We ran r2SCAN meta-GGA on SnV2S5Te [P3m1, trigonal] (+1.5% (0001) biaxial strain, out-of-plane dimension fixed) and found that its magnetic moment is 0.2 μB per atom.

We ran GGA-PBEsol on Cs2RbRhO6 [Fm-3m, cubic] and found that its ΔHf is -0.7 eV/atom.

When NbW5Mo [Fmm2, orthorhombic] (+2% isotropic strain within the (010) plane) is calculated with r2SCAN meta-GGA, the N(E) within ~0.2 eV of EF is 0.419 states/eV per atom and the average of the two in-plane principal stresses (tension taken as positive) is 9.057 GPa.

We ran rev-vdW-DF2 on AsCu3 [Pm-3m, cubic] and found that its compression modulus is 125 GPa.

When FeGe2 [P4/mmm] (no spin) is calculated with AM05, the N(E) within ~0.4 eV of EF is 0.586 states/eV per atom.

We ran rVV10 on C18H16Cl2N4O2Te2 [P-1] and found that its calculated E_gap is 1.2 eV.

When Sr5CaHg4 [P4/mmm] is calculated with r2SCAN meta-GGA, the ΔHf is -0.5 eV/atom.

When SbF3 [Ama2, orthorhombic] is calculated with GW (G0W0 from r2SCAN) (remark: doubtful: the result may owe much to the strain of another method's geometry), the R(589 nm) is 5.615 %, the real refractive index (589 nm) is 1.621, the real refractive index (193 nm) is 1.946 and the extinction coefficient k at 193 nm is 0.000. In the lab, it shows a refractive index of 1.62 (at 589 nm, middle principal value).

We ran PET-OMat-S (machine-learned potential) on Ti5In4Ga [P4/mmm, tetragonal] (+3% [110] uniaxial strain) and found that its strain energy is 4.981 meV atom⁻¹ and its applied uniaxial stress (σ > 0 for tension) is 2.908 GPa.

We ran RPA@r2SCAN on Mg2SOCl2 [C2] and found that its ΔHf is -1.8 eV/atom.

We ran GGA-PBEsol on Sc2Rh4Au2B [I4/mmm, tetragonal] and found that its N(E) within ~0.2 eV of EF is 0.471 states/eV per atom, its arithmetic mean of the Voigt and Reuss shear moduli is 74.66 GPa, its modulus of elasticity (Hill average) is 198.9 GPa, its elastic constant C11 is 333.9 GPa, its elastic constant C12 is 104.1 GPa and its elastic constant C13 is 151.8 GPa.

When FeBr3 [R-3, rhombohedral] is calculated with r2SCAN+rVV10, the magnetic moment is 0.0 μB per atom.

We ran optB88-vdW on Sc3Hf2TaIr6 [Cmmm, orthorhombic] and found that its mean atomic volume is 17 Å³/atom.

We ran HSE06 hybrid DFT on RuFe3Al4 [P4/mmm] (remark: doubtful: it relaxed to a cell whose proportions differ from the given one's by over 8%) and found that its ΔHf is -0.4 eV/atom.

We ran r2SCAN meta-GGA on ScNi [Pm-3m, cubic] and found that its elastic constant C44 is 50.29 GPa, its Poisson's ratio (Hill) is 0.317, its polycrystalline longitudinal sound velocity is 5.749 km/s, its shear sound speed (polycrystalline) is 2.977 km/s and its Debye temperature ΘD from the average sound velocity is 396.7 K.

We ran GW (G0W0 from PBEsol) on a sheet of Sn2S3Se and found that its calculated lowest direct bandgap is 2.592 eV.

When Y2Ni3MnGe4 [P-4m2] (-1.6% biaxial strain in the (001) plane) is calculated with GGA-PBEsol, the N(E) within ~0.2 eV of EF is 0.568 states/eV per atom, the largest atomic spin magnetic moment is 2.348 μB and the average of the two in-plane principal stresses (tension taken as positive) is -2.509 GPa.

We ran GGA-PBEsol on In2Ga2PAs3 [F-43m, cubic] and found that its energy relative to the Cmm2 ordering is 12.23 meV atom⁻¹.

We ran r2SCAN+rVV10 on WVSTe3 [P3m1, trigonal] (ferromagnetic) and found that its magnetic moment is 0.2 μB per atom.

When Nb2V2B3 [C2/m] is calculated with SCAN+rVV10 (remark: doubtful: it includes the strain energy of another functional's geometry), the ΔHf is -0.4 eV/atom.

When BaSrAl4S4Se4 [C222, orthorhombic] is calculated with HSE06 hybrid DFT, the calculated E_gap is 4.4 eV.

When Sn2As2Se5 [P-3m1, trigonal] is calculated with HSE03, the calculated E_gap is 0.3 eV.

We ran PET-OMat-S (machine-learned potential) on RhPb2 [Fm-3m, cubic] and found that its compression modulus is 74 GPa.

When α-KrF2 [I4/mmm] (at 2 GPa) is calculated with DFT-LDA, the calculated lowest direct bandgap is 2.811 eV.

When Pb6SiGeO2 [P4/mmm] is calculated with SevenNet-l3i5 (machine-learned potential) (remark: without LO-TO splitting), the top zone-centre optical mode is 315 1/cm.

We ran HSE06 hybrid DFT on VGe2 [P6222, hexagonal] and found that its N(E) within ~0.2 eV of EF is 0.434 states/eV per atom, its arithmetic mean of the Voigt and Reuss shear moduli is 123.3 GPa, its modulus of elasticity (Hill average) is 294.2 GPa, its elastic constant C11 is 303.6 GPa, its elastic constant C12 is 70.15 GPa and its elastic constant C13 is 75.26 GPa.

When CoPtNi3Al5 [I4mm, tetragonal] (-3% isotropic strain within the (001) plane) is calculated with GGA-PBEsol, the mean atomic volume is 12 Å³/atom.

We ran r2SCAN meta-GGA on PbAl2SnO6 [P4/mmm, tetragonal] (at the lattice parameters of BaAl2SnO6) and found that its mean distance to the closest neighbouring atom is 2.010 Å and its ⟨dNN⟩ (Pb site, 12-fold coordination) is 2.765 Å.

We ran DFT-LDA on HgZnSe2 [P63mc] and found that its elastic constant C44 is 18.70 GPa, its Poisson's ratio (Hill) is 0.352, its polycrystalline longitudinal sound velocity is 3.546 km/s, its shear sound speed (polycrystalline) is 1.696 km/s and its Debye temperature ΘD from the average sound velocity is 194.6 K.

When Sn3Ni2 [P-3m1, trigonal] is calculated with PET-OMat-S (machine-learned potential), the compression modulus is 79 GPa.

We ran r2SCAN meta-GGA on BaIrPtSe6 [P312, trigonal] and found that its mass per unit volume is 6.382 g cm⁻³, its mean distance to the closest neighbouring atom is 2.554 Å, its cell parameter a is 6.386 Å, its cell length c is 7.355 Å and its ⟨dNN⟩ (Se site, 2-fold coordination) is 2.468 Å.

We ran r2SCAN meta-GGA on scheelite ZrGeO4 (-1.5% isotropic strain within the (001) plane) (remark: doubtful) and found that its harmonic mean of the directional hole effective masses is 1.505 m0.